Calculated properties

When an In atom (neighbours O at 2.09, 2.13, 2.18, 2.21, 2.26 and 2.34 Å; nearest metal Zn at 2.93 Å; 5.14 Å from the defect) at an O vacancy (charge +1; the missing O was bonded to 2 In and 1 Ga; nearest metals Ga at 1.3 Å, In at 1.9 Å, In at 2.7 Å, Ga at 3.3 Å and Zn at 3.6 Å) in InGaZnO$_4$ (amorphous, low density, 5.53 g/cm³) is calculated with r2SCAN (remark: a learned potential made the glass; this form is never the stable one in HSE06), the site-projected s spin magnetisation (PAW sphere) is 0.002 electrons, the p-projected spin density integrated over the atomic PAW sphere is 0.001 electrons and the n$_d$↑ − n$_d$↓ in the atom's PAW sphere is 0.001 electrons.